First-principles data

4H-SiC (P63mc), interstitial B, 4H polytype, charge 0, spin 1/2, about Cs symmetry, nucleus: Si with 4 C at 1.86 to 1.90 Å, 4.38 Å from the atom with the most spin, mean of 2 alike; DD-PBE0 on HSE06 geometries (remark: this charge is never the stable one; rough, as it's sensitive to the k-mesh; the isotropic part lacks core polarization); isotropic ²⁹Si hyperfine coupling a: -12.9 MHz; axial ²⁹Si hyperfine coupling b (A∥ = a + 2b): -1.01 MHz
isolated neutral S–Pb atom pair, energies in the center-of-mass system, classical scattering by the repulsive branch of the lowest state identified; scalar-relativistic r2SCAN (remark: not checked against measurements); momentum-transfer cross section (at 100 eV): 4.48 Å²; momentum-transfer cross section (at 300 eV): 2.76 Å²; momentum-transfer cross section (at 1000 eV): 1.49 Å²; momentum-transfer cross section (at 3000 eV): 0.753 Å²
adsorbed HCOOH on Mo(110); rev-vdW-DF2; shortest bond from adsorbate O to surface Mo: 2.15 Å; shortest bond from adsorbate C to surface Mo: 2.20 Å; longest O-C bond length within the adsorbate: 1.47 Å; C-H bond length within the adsorbate: 1.10 Å; O-H bond length within the adsorbate: 0.98 Å
gaseous [(InF3)2]⁺, doublet, rearranged, cation of: indium trifluoride dimer; ωB97X-D3(BJ); zero-point energy: 0.340 eV; lowest harmonic wavenumber: 24 cm-1; highest harmonic wavenumber: 702 cm-1
amorphous GaZnO_x (Ga/Zn = 1/2), O atom (bonded to 1 Ga and 2 Zn; 1.59 Å from the defect) at an O vacancy holding two H (charge +2; as one H on metal and a hydroxyl; the missing O was bonded to 2 Ga and 1 Zn; nearest metals Ga at 1.8 Å, Ga at 1.9 Å, Zn at 2.3 Å, Zn at 2.7 Å and Zn at 3.6 Å); r²SCAN (remark: not checked against measurements; a learned potential made the glass; without the cell's charged background, about 0.2 eV higher per unit of positive charge; with the core hole its sign may differ); initial-state O 1s binding-energy shift (relative to its element's mean in the defect-free film): 0.53 eV; initial-state O 1s binding-energy shift (relative to the same atom without the defect): 0.80 eV
gas-phase dissociative ionization e⁻ + SiMe3(OAc) → SiMe2(OAc)⁺ + CH3 + 2 e⁻; B2GP-PLYP-D3(BJ)//ωB97X-D3(BJ) (remark: not checked against measurements); thermochemical threshold energy at 0 K: 9.14 eV
amorphous Ga-Zn oxide (Ga:Zn = 5:1), O atom (neighbours Ga at 1.80 Å (which has 3 O), Ga at 1.85 Å (5 O), Zn at 2.07 Å (5 O); 3.24 Å from the defect) at an O vacancy holding one H (charge 0; as H on metal; the missing O was bonded to 3 Ga; nearest metals Ga at 1.5 Å, Ga at 1.8 Å, Ga at 2.1 Å, Ga at 3.2 Å and Ga at 3.7 Å); LAK on r2SCAN geometries (remark: a learned potential made the glass; this form is never the stable one in HSE06); net s spin on the atom (in its PAW sphere): 0.004 electrons; net p spin on the atom (in its PAW sphere): 0.059 electrons
cyclo[CCH<sub>2</sub>CH<sub>2</sub>CH(O)CHCH<sub>2</sub>CH<sub>2</sub>CH]* + O* → cyclo[CCH(O)CH<sub>2</sub>CH<sub>2</sub>CCHCH<sub>2</sub>CH<sub>2</sub>]* + OH* on Rh(211); rev-vdW-DF2 (remark: this method missed its lab check); activation barrier from the separately adsorbed reactants: 1.54 eV
bixbyite diindium trioxide, H interstitial adjacent to an In-site vacancy, charge -1, spin 1/2, on the In site with 6 O at a mean 2.19 Å, about C1 symmetry, nucleus: O with 1 H at 2.05 Å and 3 In at 2.14 to 2.15 Å, 2.98 Å from the atom with the most spin; HSE06 (remark: this charge is never the stable one); net p spin on the atom (in its PAW sphere): 0.022 electrons
H-covered diamond(111), neutral Sn atom on C's site, cell area 0.88 nm²; r2SCAN+rVV10 (remark: includes a rearrangement of the surface; its k-points omit Γ, so the gap may be too wide); highest occupied level of the slab (with Sn in the third atomic layer, relative to vacuum): -3.21 eV; lowest unoccupied level of the slab (with Sn in the third atomic layer, relative to vacuum): -0.54 eV; highest occupied level of the slab (with Sn in the fourth atomic layer, relative to vacuum): -3.27 eV; lowest unoccupied level of the slab (with Sn in the fourth atomic layer, relative to vacuum): -0.61 eV
one Fe atom on free-standing monolayer 1H-MoS2 with two neighbouring S vacancies in the upper face; rev-vdW-DF2 on r2SCAN+rVV10 geometries (remark: the same calculation in r2SCAN+rVV10 missed its lab check); binding energy (at its deepest site, against the free atom, positive if bound): 4.02 eV; energy relative to the free atom (at the transition state for passing through): -1.58 eV; energy relative to an adatom on the pristine sheet (at its deepest site): -1.74 eV; energy relative to an adatom on the pristine sheet (at the transition state for passing through): 0.70 eV
scission of surface-bound Rh(PF<sub>3</sub>)<sub>4</sub> into surface-bound Rh(PF<sub>3</sub>)<sub>3</sub> and PF<sub>3</sub> on the Al/Rh termination of RhAl(110); optB88-vdW//rev-vdW-DF2 (remark: this method puts whole depositions too far uphill); reaction energy (each species adsorbed separately): -1.87 eV